r2SCAN+rVV10 gives Ba₂SiTe₄ (P2₁/m) a ρ of 5.20 g/cc, an E_compound − E_competing phases of 3 meV/atom and a cohesive energy Ec of 4.04 eV/atom. In the lab, it shows a density of 5.22 g/cm³ (monoclinic).
rev-vdW-DF2 gives Ga₅As₃Te₃ (Pmm2) a volume of 26.9 Å3/atom.